Computed values

According to r2SCAN+rVV10, a free-standing 2D crystal of monoclinic SnPtS4 in No. 10 (thickness 1 layer) has a theoretical band gap of 1.43 eV.